Relaxed structures from a DFT study of the reaction OH* + NH3 → NH2* + H2O (surface group's replacement) on hydroxylated wurtzite ZnO(0001), with 5.6 bridging OH per nm²

They can include metastable forms and reference structures, such as a clean host or a free molecule. Learned potentials proposed many of the starting structures, and made any amorphous part.

A slab (H15NO54Zn48), relaxed in r2SCAN+rVV10 with the first 54 atoms held:
118
Lattice="11.174 0 0 -5.587 9.677 0 0 0 25" pbc="T T F"
H 0.863 1.576 6
H 6.45 1.576 6
H 0.863 4.802 6
H 6.45 4.801 6
H 0.863 8.027 6
H 6.45 8.027 6
O 0.86 1.577 6.964
O 6.447 1.577 6.964
O 3.672 3.197 6.997
O 9.259 3.197 6.997
O 0.86 4.803 6.964
O 6.447 4.803 6.964
O -1.915 6.423 6.997
O 3.672 6.423 6.997
O 0.86 8.028 6.964
O 6.447 8.029 6.964
O -1.915 9.648 6.997
O 3.672 9.649 6.997
Zn 4.475 1.585 7.592
Zn 10.062 1.585 7.592
Zn 1.898 3.19 7.626
Zn 7.486 3.19 7.626
Zn -1.112 4.81 7.592
Zn 4.475 4.81 7.592
Zn -3.689 6.416 7.626
Zn 1.899 6.416 7.626
Zn -1.112 8.036 7.592
Zn 4.475 8.036 7.592
Zn -3.689 9.642 7.626
Zn 1.898 9.642 7.626
O 4.606 1.587 9.586
O 10.193 1.587 9.586
O 1.751 3.179 9.559
O 7.339 3.179 9.559
O -0.981 4.812 9.586
O 4.606 4.812 9.586
O 1.752 6.405 9.559
O 7.339 6.405 9.559
O -0.981 8.038 9.586
O 4.606 8.038 9.586
O -3.836 9.63 9.559
O 1.751 9.63 9.559
Zn 3.638 3.2 10.166
Zn 9.225 3.2 10.166
Zn -1.949 6.425 10.166
Zn 3.638 6.425 10.166
Zn -1.949 9.651 10.166
Zn 3.638 9.651 10.166
Zn 0.864 1.565 10.272
Zn 6.451 1.565 10.272
Zn 0.864 4.791 10.272
Zn 6.451 4.79 10.272
Zn 0.864 8.016 10.272
Zn 6.451 8.016 10.272
O 9.171 0.004 12.148
O 3.648 3.172 12.123
O 9.194 3.226 12.12
O -1.968 6.44 12.135
O -2.007 9.577 12.134
O 0.851 1.578 12.221
O 6.479 1.584 12.219
O 0.914 4.779 12.233
O 6.462 4.813 12.202
O 3.61 6.382 12.154
O 6.409 8.071 12.194
O 0.875 8.02 12.282
Zn 4.557 1.521 12.669
Zn -1.01 4.819 12.699
Zn 4.521 8.042 12.701
Zn 10.127 1.626 12.764
Zn 4.586 4.773 12.779
Zn 7.347 6.459 12.815
Zn -1.036 8.022 12.846
Zn 1.84 3.14 12.885
Zn 7.386 3.217 12.906
Zn 1.803 6.392 12.933
Zn -3.823 9.645 12.926
Zn 1.779 9.664 12.941
O 4.561 1.358 14.572
O -0.932 4.895 14.629
O 4.395 8.049 14.633
O 10.047 1.734 14.702
O 4.643 4.697 14.726
O 7.287 6.598 14.742
O -1.024 7.95 14.839
O 1.951 3.071 14.861
O 7.374 3.259 14.861
O -3.902 9.666 14.89
O 7.349 0.028 14.989
O 1.833 6.321 15
Zn 9.289 0.057 15.325
Zn 0.855 4.617 15.337
Zn 3.792 6.333 15.329
Zn -2.044 6.356 15.308
Zn 6.317 1.705 15.406
Zn 3.849 3.027 15.374
Zn 0.849 7.998 15.442
Zn -2.018 9.592 15.434
Zn -1.904 3.399 15.51
Zn 6.19 8.089 15.515
Zn 0.674 1.601 15.555
Zn 6.49 4.948 15.583
O 10.83 0.001 16.71
O -0.038 3.289 16.695
O -2.779 5.001 16.689
O 5.362 6.435 16.688
O 5.195 2.619 16.842
O 3.917 0.046 17.345
H 4.785 1.882 17.329
N 0.548 8.14 17.487
H -2.732 5.074 17.645
H 5.271 6.395 17.644
H -0.334 8.71 17.582
H 0.002 3.333 17.653
H 5.117 9.65 17.662
H 0.402 7.247 17.943
H -2.458 9.629 17.885
H 1.288 8.616 17.99

A slab (H15NO54Zn48), relaxed in r2SCAN+rVV10 with the first 54 atoms held:
118
Lattice="11.174 0 0 -5.587 9.677 0 0 0 25" pbc="T T F"
H 0.863 1.576 6
H 6.45 1.576 6
H 0.863 4.802 6
H 6.45 4.801 6
H 0.863 8.027 6
H 6.45 8.027 6
O 0.86 1.577 6.964
O 6.447 1.577 6.964
O 3.672 3.197 6.997
O 9.259 3.197 6.997
O 0.86 4.803 6.964
O 6.447 4.803 6.964
O -1.915 6.423 6.997
O 3.672 6.423 6.997
O 0.86 8.028 6.964
O 6.447 8.029 6.964
O -1.915 9.648 6.997
O 3.672 9.649 6.997
Zn 4.475 1.585 7.592
Zn 10.062 1.585 7.592
Zn 1.898 3.19 7.626
Zn 7.486 3.19 7.626
Zn -1.112 4.81 7.592
Zn 4.475 4.81 7.592
Zn -3.689 6.416 7.626
Zn 1.899 6.416 7.626
Zn -1.112 8.036 7.592
Zn 4.475 8.036 7.592
Zn -3.689 9.642 7.626
Zn 1.898 9.642 7.626
O 4.606 1.587 9.586
O 10.193 1.587 9.586
O 1.751 3.179 9.559
O 7.339 3.179 9.559
O -0.981 4.812 9.586
O 4.606 4.812 9.586
O 1.752 6.405 9.559
O 7.339 6.405 9.559
O -0.981 8.038 9.586
O 4.606 8.038 9.586
O -3.836 9.63 9.559
O 1.751 9.63 9.559
Zn 3.638 3.2 10.166
Zn 9.225 3.2 10.166
Zn -1.949 6.425 10.166
Zn 3.638 6.425 10.166
Zn -1.949 9.651 10.166
Zn 3.638 9.651 10.166
Zn 0.864 1.565 10.272
Zn 6.451 1.565 10.272
Zn 0.864 4.791 10.272
Zn 6.451 4.79 10.272
Zn 0.864 8.016 10.272
Zn 6.451 8.016 10.272
O 3.605 3.163 12.123
O 9.192 3.222 12.123
O 3.583 6.398 12.148
O -1.983 6.466 12.117
O -1.983 9.595 12.117
O 3.583 9.664 12.148
O 0.869 1.564 12.222
O 6.495 1.604 12.232
O 0.908 4.771 12.233
O 6.456 4.811 12.222
O 6.413 8.026 12.204
O 0.888 8.026 12.269
Zn 4.563 1.537 12.668
Zn 10.137 1.608 12.712
Zn -1.023 4.848 12.668
Zn 4.55 4.778 12.711
Zn 4.522 8.031 12.714
Zn -1.024 8.031 12.832
Zn 1.81 3.146 12.931
Zn 7.397 3.23 12.931
Zn 7.377 6.442 12.878
Zn -3.797 9.61 12.878
Zn 1.775 6.39 12.954
Zn 1.775 9.663 12.953
O 4.574 1.422 14.57
O -1.012 4.96 14.57
O 10.105 1.687 14.652
O 4.519 4.694 14.652
O 4.417 8.029 14.656
O 7.332 6.498 14.832
O -0.988 8.03 14.781
O -3.842 9.559 14.833
O 1.843 3.05 14.945
O 7.431 3.329 14.944
O 7.367 0.063 15.004
O 1.781 6.317 15.006
Zn 9.306 0.045 15.332
Zn 3.72 6.337 15.334
Zn 0.73 1.47 15.446
Zn 6.323 1.734 15.431
Zn 3.774 3.028 15.387
Zn -1.813 3.354 15.387
Zn 0.736 4.645 15.43
Zn 6.318 4.909 15.445
Zn -1.968 6.443 15.441
Zn -1.968 9.616 15.44
Zn 0.841 8.029 15.502
Zn 6.222 8.029 15.515
O 10.917 0.036 16.662
O 5.332 6.343 16.661
O 5.227 2.78 16.785
O -0.362 3.599 16.784
O 3.924 0.334 17.306
O -1.659 6.051 17.306
H 4.832 2.089 17.35
H -0.754 4.29 17.35
N 0.36 8.034 17.478
H 10.826 0.171 17.609
H 5.239 6.207 17.608
H -0.262 7.215 17.619
H -0.267 8.85 17.612
H 3.189 0.119 17.885
H -2.397 6.26 17.884
H 1.082 8.041 18.188

A slab (H15NO54Zn48), relaxed in r2SCAN+rVV10 with the first 54 atoms held:
118
Lattice="11.174 0 0 -5.587 9.677 0 0 0 25" pbc="T T F"
H 0.863 1.576 6
H 6.45 1.576 6
H 0.863 4.802 6
H 6.45 4.801 6
H 0.863 8.027 6
H 6.45 8.027 6
O 0.86 1.577 6.964
O 6.447 1.577 6.964
O 3.672 3.197 6.997
O 9.259 3.197 6.997
O 0.86 4.803 6.964
O 6.447 4.803 6.964
O -1.915 6.423 6.997
O 3.672 6.423 6.997
O 0.86 8.028 6.964
O 6.447 8.029 6.964
O -1.915 9.648 6.997
O 3.672 9.649 6.997
Zn 4.475 1.585 7.592
Zn 10.062 1.585 7.592
Zn 1.898 3.19 7.626
Zn 7.486 3.19 7.626
Zn -1.112 4.81 7.592
Zn 4.475 4.81 7.592
Zn -3.689 6.416 7.626
Zn 1.899 6.416 7.626
Zn -1.112 8.036 7.592
Zn 4.475 8.036 7.592
Zn -3.689 9.642 7.626
Zn 1.898 9.642 7.626
O 4.606 1.587 9.586
O 10.193 1.587 9.586
O 1.751 3.179 9.559
O 7.339 3.179 9.559
O -0.981 4.812 9.586
O 4.606 4.812 9.586
O 1.752 6.405 9.559
O 7.339 6.405 9.559
O -0.981 8.038 9.586
O 4.606 8.038 9.586
O -3.836 9.63 9.559
O 1.751 9.63 9.559
Zn 3.638 3.2 10.166
Zn 9.225 3.2 10.166
Zn -1.949 6.425 10.166
Zn 3.638 6.425 10.166
Zn -1.949 9.651 10.166
Zn 3.638 9.651 10.166
Zn 0.864 1.565 10.272
Zn 6.451 1.565 10.272
Zn 0.864 4.791 10.272
Zn 6.451 4.79 10.272
Zn 0.864 8.016 10.272
Zn 6.451 8.016 10.272
O 9.215 3.255 12.148
O -1.978 6.402 12.14
O 3.616 6.387 12.119
O -2.007 9.613 12.127
O 3.583 9.652 12.126
O 0.874 1.585 12.211
O 3.593 3.129 12.151
O 6.454 4.803 12.211
O 6.451 8.035 12.201
O 0.926 8.054 12.209
O 6.447 1.604 12.258
O 0.863 4.791 12.26
Zn 10.139 1.598 12.67
Zn 4.55 4.76 12.691
Zn -0.998 8.02 12.675
Zn 4.551 8.028 12.681
Zn 4.534 1.513 12.775
Zn 1.78 3.167 12.947
Zn 7.403 3.228 12.907
Zn -1.024 4.846 12.867
Zn 1.802 6.421 12.882
Zn 7.361 6.428 12.889
Zn -3.83 9.642 12.921
Zn 1.787 9.67 12.94
O 10.079 1.592 14.582
O 4.509 4.669 14.625
O -0.856 7.991 14.576
O 4.501 8.004 14.601
O 4.498 1.346 14.747
O 7.315 6.44 14.841
O 7.436 3.294 14.908
O -1.005 4.93 14.872
O 1.872 6.432 14.859
O -3.893 9.656 14.878
O 7.382 0.088 14.978
O 1.79 3.126 14.97
Zn 3.715 3.044 15.343
Zn 3.765 6.353 15.288
Zn 3.728 9.634 15.303
Zn 6.333 1.718 15.388
Zn -1.834 3.216 15.414
Zn -1.981 6.579 15.399
Zn -2.014 9.389 15.381
Zn 0.887 4.824 15.477
Zn 6.284 4.845 15.505
Zn 0.872 8.056 15.478
Zn 0.623 1.549 15.566
Zn 6.269 8.027 15.575
O 5.332 3.018 16.688
O 5.3 6.323 16.667
O 5.234 9.545 16.712
O -2.3 7.992 16.824
O -0.578 2.812 16.934
H -1.467 8.007 17.332
O 0.517 7.904 17.37
H -0.923 2.1 17.481
N 0.928 5.126 17.49
H 5.265 2.864 17.634
H 5.211 6.264 17.622
H 0.722 6.122 17.687
H 5.15 9.402 17.658
H 0.208 4.482 17.818
H 1.798 4.881 17.946
H 0.984 8.541 17.916

A slab (H15NO54Zn48), relaxed in r2SCAN+rVV10 with the first 54 atoms held:
118
Lattice="11.174 0 0 -5.587 9.677 0 0 0 25" pbc="T T F"
H 0.863 1.576 6
H 6.45 1.576 6
H 0.863 4.802 6
H 6.45 4.802 6
H 0.863 8.027 6
H 6.45 8.027 6
O 0.86 1.577 6.964
O 6.447 1.577 6.964
O 3.672 3.197 6.997
O 9.259 3.197 6.997
O 0.86 4.803 6.964
O 6.447 4.803 6.964
O -1.915 6.423 6.997
O 3.672 6.423 6.997
O 0.86 8.028 6.964
O 6.447 8.029 6.964
O -1.915 9.648 6.997
O 3.672 9.648 6.997
Zn 4.475 1.585 7.592
Zn 10.062 1.585 7.592
Zn 1.898 3.19 7.626
Zn 7.486 3.19 7.626
Zn -1.112 4.81 7.592
Zn 4.475 4.81 7.592
Zn -3.688 6.416 7.626
Zn 1.898 6.416 7.626
Zn -1.112 8.036 7.592
Zn 4.475 8.036 7.592
Zn -3.688 9.642 7.626
Zn 1.898 9.642 7.626
O 4.606 1.587 9.586
O 10.193 1.587 9.586
O 1.752 3.179 9.559
O 7.339 3.179 9.559
O -0.981 4.812 9.586
O 4.606 4.812 9.586
O 1.752 6.405 9.559
O 7.339 6.405 9.559
O -0.981 8.038 9.586
O 4.606 8.038 9.586
O -3.836 9.63 9.559
O 1.752 9.63 9.559
Zn 3.638 3.2 10.166
Zn 9.225 3.2 10.166
Zn -1.949 6.425 10.166
Zn 3.638 6.425 10.166
Zn -1.949 9.651 10.166
Zn 3.638 9.651 10.166
Zn 0.864 1.565 10.272
Zn 6.451 1.565 10.272
Zn 0.864 4.791 10.272
Zn 6.451 4.79 10.272
Zn 0.864 8.016 10.272
Zn 6.451 8.016 10.272
O 3.581 3.154 12.123
O -1.961 6.443 12.145
O 3.647 6.384 12.112
O -1.996 9.591 12.122
O 3.559 9.651 12.146
O 0.864 1.601 12.221
O 6.492 1.585 12.245
O 9.199 3.237 12.152
O 0.867 4.766 12.221
O 6.475 4.801 12.222
O 0.878 8.037 12.246
O 6.435 8.058 12.201
Zn 4.551 1.537 12.664
Zn 10.134 1.59 12.694
Zn 4.561 4.747 12.696
Zn 4.538 8.037 12.692
Zn -1.016 4.844 12.788
Zn 1.81 6.383 12.817
Zn 7.372 6.455 12.842
Zn -1.02 8.038 12.828
Zn 7.393 3.208 12.935
Zn -3.811 9.662 12.901
Zn 1.793 3.183 12.984
Zn 1.764 9.64 12.99
O 4.559 1.404 14.567
O 10.05 1.596 14.628
O 4.578 4.617 14.629
O 4.467 8.002 14.624
O -1.022 4.935 14.747
O 1.929 6.302 14.752
O 7.309 6.528 14.801
O -0.967 8.024 14.793
O 1.706 0.002 14.854
O 1.835 3.164 14.981
O 7.407 3.277 14.977
O 1.732 9.626 15.08
Zn 3.793 6.291 15.255
Zn 3.689 9.636 15.346
Zn 3.755 3.009 15.393
Zn -1.831 3.258 15.352
Zn 6.346 4.91 15.405
Zn -2.01 6.479 15.426
Zn -1.983 9.613 15.431
Zn 0.656 1.588 15.546
Zn 6.295 1.66 15.463
Zn 0.864 7.815 15.458
Zn 6.242 8.097 15.488
Zn 0.79 4.812 15.628
O -0.279 3.176 16.709
O 5.342 6.251 16.663
O 5.276 9.604 16.691
O 5.143 2.622 16.846
O 0.605 6.429 16.991
H 4.76 1.906 17.38
N -2.095 6.821 17.43
O -1.95 9.666 17.359
H 5.164 6.008 17.576
H 1.314 6.455 17.64
H -2.121 7.854 17.561
H 5.16 9.531 17.642
H 2.812 0.355 17.693
H -0.391 3.144 17.663
H -1.168 6.514 17.741
H -2.826 6.389 17.979

A slab (H13NO53Zn48), relaxed in r2SCAN+rVV10 with the first 54 atoms held:
115
Lattice="11.174 0 0 -5.587 9.677 0 0 0 25" pbc="T T F"
H 0.863 1.576 6
H 6.45 1.576 6
H 0.863 4.802 6
H 6.45 4.801 6
H 0.863 8.027 6
H 6.45 8.027 6
O 0.86 1.577 6.964
O 6.447 1.577 6.964
O 3.672 3.197 6.997
O 9.259 3.197 6.997
O 0.86 4.803 6.964
O 6.447 4.803 6.964
O -1.915 6.423 6.997
O 3.672 6.423 6.997
O 0.86 8.028 6.964
O 6.447 8.029 6.964
O -1.915 9.648 6.997
O 3.672 9.649 6.997
Zn 4.475 1.585 7.592
Zn 10.062 1.585 7.592
Zn 1.898 3.19 7.626
Zn 7.486 3.19 7.626
Zn -1.112 4.81 7.592
Zn 4.475 4.81 7.592
Zn -3.689 6.416 7.626
Zn 1.899 6.416 7.626
Zn -1.112 8.036 7.592
Zn 4.475 8.036 7.592
Zn -3.689 9.642 7.626
Zn 1.898 9.642 7.626
O 4.606 1.587 9.586
O 10.193 1.587 9.586
O 1.751 3.179 9.559
O 7.339 3.179 9.559
O -0.981 4.812 9.586
O 4.606 4.812 9.586
O 1.752 6.405 9.559
O 7.339 6.405 9.559
O -0.981 8.038 9.586
O 4.606 8.038 9.586
O -3.836 9.63 9.559
O 1.751 9.63 9.559
Zn 3.638 3.2 10.166
Zn 9.225 3.2 10.166
Zn -1.949 6.425 10.166
Zn 3.638 6.425 10.166
Zn -1.949 9.651 10.166
Zn 3.638 9.651 10.166
Zn 0.864 1.565 10.272
Zn 6.451 1.565 10.272
Zn 0.864 4.791 10.272
Zn 6.451 4.79 10.272
Zn 0.864 8.016 10.272
Zn 6.451 8.016 10.272
O 3.626 3.133 12.147
O -1.995 6.442 12.126
O 3.57 6.392 12.143
O -1.989 9.625 12.126
O 3.645 9.672 12.109
O 0.888 1.577 12.209
O 6.435 1.607 12.229
O 9.177 3.25 12.151
O 6.458 4.783 12.22
O 0.924 8.023 12.219
O 6.445 8.015 12.206
O 0.863 4.797 12.273
Zn 10.156 1.629 12.676
Zn 4.555 4.778 12.693
Zn -1.001 8.035 12.711
Zn 4.544 8.019 12.68
Zn 7.402 0.005 12.828
Zn 4.552 1.511 12.824
Zn -1.056 4.863 12.783
Zn 1.814 3.163 12.901
Zn 7.359 6.406 12.905
Zn -3.806 9.623 12.901
Zn 7.365 3.19 12.976
Zn 1.776 6.414 12.972
O 10.158 1.714 14.604
O 4.489 4.739 14.625
O -0.862 8.021 14.615
O 4.461 8.016 14.608
O 7.516 0.098 14.768
O 4.503 1.355 14.783
O -1.087 5.007 14.757
O 1.852 3.127 14.908
O 7.294 6.4 14.859
O -3.874 9.605 14.854
O 7.393 3.204 14.98
O 1.757 6.405 15.071
Zn 9.375 0.048 15.254
Zn 3.765 3.075 15.335
Zn -1.868 3.297 15.338
Zn 3.716 6.377 15.333
Zn 0.749 4.697 15.399
Zn 0.894 8.217 15.4
Zn 0.72 1.549 15.513
Zn 6.257 4.798 15.547
Zn -1.997 6.608 15.453
Zn 6.235 8.007 15.492
Zn -1.995 9.424 15.493
Zn 6.318 1.528 15.641
O 10.881 0.027 16.665
O 5.311 3.14 16.713
O -0.225 3.338 16.69
O 5.285 6.402 16.688
N -2.226 7.971 16.934
O 0.416 9.519 16.904
H -3.044 7.918 17.533
H -1.425 8.103 17.546
H 10.711 0.081 17.608
H -0.303 3.445 17.642
H 5.158 6.386 17.641
H 5.165 3.073 17.66
H 0.917 9.488 17.723

A slab (H13NO53Zn48), relaxed in r2SCAN+rVV10 with the first 54 atoms held:
115
Lattice="11.174 0 0 -5.587 9.677 0 0 0 25" pbc="T T F"
H 0.863 1.576 6
H 6.45 1.576 6
H 0.863 4.802 6
H 6.45 4.801 6
H 0.863 8.027 6
H 6.45 8.027 6
O 0.86 1.577 6.964
O 6.447 1.577 6.964
O 3.672 3.197 6.997
O 9.259 3.197 6.997
O 0.86 4.803 6.964
O 6.447 4.803 6.964
O -1.915 6.423 6.997
O 3.672 6.423 6.997
O 0.86 8.028 6.964
O 6.447 8.029 6.964
O -1.915 9.648 6.997
O 3.672 9.649 6.997
Zn 4.475 1.585 7.592
Zn 10.062 1.585 7.592
Zn 1.898 3.19 7.626
Zn 7.486 3.19 7.626
Zn -1.112 4.81 7.592
Zn 4.475 4.81 7.592
Zn -3.689 6.416 7.626
Zn 1.899 6.416 7.626
Zn -1.112 8.036 7.592
Zn 4.475 8.036 7.592
Zn -3.689 9.642 7.626
Zn 1.898 9.642 7.626
O 4.606 1.587 9.586
O 10.193 1.587 9.586
O 1.751 3.179 9.559
O 7.339 3.179 9.559
O -0.981 4.812 9.586
O 4.606 4.812 9.586
O 1.752 6.405 9.559
O 7.339 6.405 9.559
O -0.981 8.038 9.586
O 4.606 8.038 9.586
O -3.836 9.63 9.559
O 1.751 9.63 9.559
Zn 3.638 3.2 10.166
Zn 9.225 3.2 10.166
Zn -1.949 6.425 10.166
Zn 3.638 6.425 10.166
Zn -1.949 9.651 10.166
Zn 3.638 9.651 10.166
Zn 0.864 1.565 10.272
Zn 6.451 1.565 10.272
Zn 0.864 4.791 10.272
Zn 6.451 4.79 10.272
Zn 0.864 8.016 10.272
Zn 6.451 8.016 10.272
O 3.618 3.222 12.139
O 9.153 3.196 12.13
O 3.579 6.428 12.12
O -1.968 9.626 12.15
O 3.608 9.651 12.132
O 0.897 1.53 12.225
O 6.48 1.593 12.221
O 0.873 4.74 12.213
O 6.415 4.774 12.227
O -1.974 6.462 12.163
O 0.913 8.042 12.221
O 6.434 8.048 12.214
Zn -1.031 4.792 12.648
Zn 4.57 1.593 12.682
Zn 10.152 1.591 12.681
Zn 4.519 4.854 12.81
Zn 7.303 6.408 12.824
Zn 4.529 8.022 12.754
Zn -0.954 8.068 12.763
Zn 1.812 3.135 12.901
Zn 1.773 6.386 12.912
Zn 1.802 9.667 12.937
Zn 7.354 3.198 12.983
Zn -3.778 9.603 12.961
O 4.551 1.603 14.604
O 10.165 1.66 14.61
O -1.082 4.846 14.602
O 4.508 8.034 14.681
O 4.427 4.956 14.75
O 1.63 6.255 14.831
O 7.34 6.412 14.792
O -0.859 8.011 14.764
O 7.437 0.085 14.914
O 1.838 3.036 14.909
Zn -1.963 6.49 14.904
O 7.375 3.254 14.987
O -3.703 9.541 14.963
Zn 9.343 0.031 15.3
Zn 3.746 3.226 15.318
Zn 9.287 3.231 15.35
Zn 0.735 4.63 15.333
Zn -1.785 9.647 15.367
Zn 0.743 1.484 15.516
Zn 6.277 1.625 15.588
Zn 6.234 4.867 15.615
Zn 3.545 6.546 15.6
Zn 6.284 7.991 15.573
Zn 0.98 8.095 15.677
O 5.318 0.068 16.74
O 10.918 0.091 16.696
O 5.272 3.214 16.72
O -0.295 3.401 16.687
O 5.656 6.468 16.8
N 2.403 7.493 17.028
H 10.823 0.233 17.641
H -0.387 3.581 17.626
H 2.86 8.204 17.595
H 5.195 0.173 17.687
H 5.127 3.23 17.669
H 2.023 6.831 17.7
H 5.601 6.512 17.757

A slab (H13NO53Zn48), relaxed in r2SCAN+rVV10 with the first 54 atoms held:
115
Lattice="11.174 0 0 -5.587 9.677 0 0 0 25" pbc="T T F"
H 0.863 1.576 6
H 6.45 1.576 6
H 0.863 4.802 6
H 6.45 4.801 6
H 0.863 8.027 6
H 6.45 8.027 6
O 0.86 1.577 6.964
O 6.447 1.577 6.964
O 3.672 3.197 6.997
O 9.259 3.197 6.997
O 0.86 4.803 6.964
O 6.447 4.803 6.964
O -1.915 6.423 6.997
O 3.672 6.423 6.997
O 0.86 8.028 6.964
O 6.447 8.029 6.964
O -1.915 9.648 6.997
O 3.672 9.649 6.997
Zn 4.475 1.585 7.592
Zn 10.062 1.585 7.592
Zn 1.898 3.19 7.626
Zn 7.486 3.19 7.626
Zn -1.112 4.81 7.592
Zn 4.475 4.81 7.592
Zn -3.689 6.416 7.626
Zn 1.899 6.416 7.626
Zn -1.112 8.036 7.592
Zn 4.475 8.036 7.592
Zn -3.689 9.642 7.626
Zn 1.898 9.642 7.626
O 4.606 1.587 9.586
O 10.193 1.587 9.586
O 1.751 3.179 9.559
O 7.339 3.179 9.559
O -0.981 4.812 9.586
O 4.606 4.812 9.586
O 1.752 6.405 9.559
O 7.339 6.405 9.559
O -0.981 8.038 9.586
O 4.606 8.038 9.586
O -3.836 9.63 9.559
O 1.751 9.63 9.559
Zn 3.638 3.2 10.166
Zn 9.225 3.2 10.166
Zn -1.949 6.425 10.166
Zn 3.638 6.425 10.166
Zn -1.949 9.651 10.166
Zn 3.638 9.651 10.166
Zn 0.864 1.565 10.272
Zn 6.451 1.565 10.272
Zn 0.864 4.791 10.272
Zn 6.451 4.79 10.272
Zn 0.864 8.016 10.272
Zn 6.451 8.016 10.272
O 3.561 3.179 12.127
O 9.178 3.208 12.139
O 3.624 6.418 12.105
O -1.996 9.629 12.139
O 3.561 9.657 12.127
O 0.89 1.58 12.235
O 6.477 1.571 12.236
O 0.883 4.788 12.22
O 6.466 4.766 12.216
O -1.993 6.418 12.178
O 0.882 8.04 12.22
O 6.467 8.062 12.216
Zn 4.558 1.581 12.68
Zn 10.145 1.579 12.68
Zn -1.002 4.783 12.727
Zn 4.546 4.783 12.667
Zn -1.002 8.053 12.726
Zn 4.546 8.054 12.667
Zn 1.802 6.415 12.886
Zn 7.294 6.414 12.859
Zn 1.771 3.194 12.993
Zn 7.377 3.172 12.977
Zn 1.771 9.634 12.994
Zn -3.797 9.657 12.977
O 4.529 1.573 14.6
O 10.116 1.58 14.6
O 4.547 4.768 14.585
O 4.548 8.062 14.585
O -1.001 4.834 14.703
O -1.002 7.997 14.701
O 1.895 6.418 14.808
Zn -2.003 6.415 14.931
O 7.288 6.417 14.872
O 1.774 3.214 15.006
O 7.407 3.188 14.982
O -3.768 9.646 14.983
O 1.774 9.619 15.007
Zn 3.759 6.415 15.246
Zn 3.698 3.18 15.312
Zn 3.698 9.649 15.312
Zn 9.319 3.187 15.372
Zn -1.855 9.644 15.37
Zn 0.659 1.587 15.597
Zn 6.247 1.569 15.597
Zn 6.253 4.778 15.564
Zn 6.253 8.055 15.565
Zn 0.767 4.887 15.678
Zn 0.764 7.947 15.681
O 5.27 3.196 16.7
O 5.302 6.413 16.671
O 5.269 9.628 16.7
O 5.22 0.047 16.753
O -0.368 3.1 16.754
N 0.523 6.414 17.047
H -0.331 6.411 17.6
H 5.136 6.409 17.617
H 5.068 0.111 17.698
H -0.523 3.026 17.699
H 5.15 3.184 17.653
H 1.269 6.414 17.738
H 5.149 9.635 17.653

A slab (H13NO53Zn48), relaxed in r2SCAN+rVV10 with the first 54 atoms held:
115
Lattice="11.174 0 0 -5.587 9.677 0 0 0 25" pbc="T T F"
H 0.863 1.576 6
H 6.45 1.576 6
H 0.863 4.802 6
H 6.45 4.802 6
H 0.863 8.027 6
H 6.45 8.027 6
O 0.86 1.577 6.964
O 6.447 1.577 6.964
O 3.672 3.197 6.997
O 9.259 3.197 6.997
O 0.86 4.803 6.964
O 6.447 4.803 6.964
O -1.915 6.423 6.997
O 3.672 6.423 6.997
O 0.86 8.028 6.964
O 6.447 8.029 6.964
O -1.915 9.648 6.997
O 3.672 9.648 6.997
Zn 4.475 1.585 7.592
Zn 10.062 1.585 7.592
Zn 1.898 3.19 7.626
Zn 7.486 3.19 7.626
Zn -1.112 4.81 7.592
Zn 4.475 4.81 7.592
Zn -3.688 6.416 7.626
Zn 1.898 6.416 7.626
Zn -1.112 8.036 7.592
Zn 4.475 8.036 7.592
Zn -3.688 9.642 7.626
Zn 1.898 9.642 7.626
O 4.606 1.587 9.586
O 10.193 1.587 9.586
O 1.752 3.179 9.559
O 7.339 3.179 9.559
O -0.981 4.812 9.586
O 4.606 4.812 9.586
O 1.752 6.405 9.559
O 7.339 6.405 9.559
O -0.981 8.038 9.586
O 4.606 8.038 9.586
O -3.836 9.63 9.559
O 1.752 9.63 9.559
Zn 3.638 3.2 10.166
Zn 9.225 3.2 10.166
Zn -1.949 6.425 10.166
Zn 3.638 6.425 10.166
Zn -1.949 9.651 10.166
Zn 3.638 9.651 10.166
Zn 0.864 1.565 10.272
Zn 6.451 1.565 10.272
Zn 0.864 4.791 10.272
Zn 6.451 4.79 10.272
Zn 0.864 8.016 10.272
Zn 6.451 8.016 10.272
O 3.604 3.208 12.111
O 9.175 3.217 12.14
O -2.002 6.438 12.124
O 3.578 6.43 12.126
O -2.013 9.66 12.116
O 3.565 9.652 12.135
O 0.865 1.546 12.224
O 6.495 1.561 12.23
O 0.876 4.783 12.243
O 6.489 4.798 12.232
O 0.886 8.014 12.233
O 6.47 8.012 12.233
Zn 4.572 1.582 12.65
Zn 10.125 1.587 12.687
Zn -1.047 4.838 12.708
Zn 4.572 4.825 12.666
Zn -1.037 8.05 12.693
Zn 4.554 8.046 12.679
Zn 1.801 3.144 12.883
Zn 1.78 6.406 12.944
Zn 7.365 3.18 12.967
Zn 7.385 6.411 12.977
Zn -3.804 9.62 12.957
Zn 1.766 9.62 12.99
O 4.558 1.645 14.558
O 10.085 1.623 14.62
O 4.543 4.862 14.586
O -1.057 8.132 14.598
O 4.509 8.071 14.606
O -1.049 4.908 14.654
O 1.842 3.089 14.884
O 7.383 3.175 14.983
O 1.78 6.334 14.979
O 7.403 6.416 14.975
O -3.801 9.627 14.96
O 1.753 9.579 15.021
Zn 3.71 0.057 15.322
Zn 3.749 3.236 15.282
Zn -1.872 3.264 15.307
Zn 0.763 4.665 15.337
Zn 3.709 6.451 15.315
Zn 3.681 9.675 15.332
Zn 0.663 1.543 15.546
Zn -1.865 6.532 15.462
Zn 6.245 1.572 15.585
Zn 6.272 4.824 15.566
Zn 0.656 7.961 15.6
Zn 6.256 8.026 15.557
O 10.838 0.025 16.702
O -0.229 3.297 16.66
O 5.253 3.319 16.707
O 5.264 6.49 16.699
O 5.114 0.26 16.797
N -0.534 6.92 16.949
H -0.205 6.134 17.502
H 4.865 0.68 17.625
H -0.308 3.335 17.617
H 5.096 3.45 17.646
H 5.142 6.559 17.649
H -0.834 7.628 17.612
H 10.717 0.07 17.654
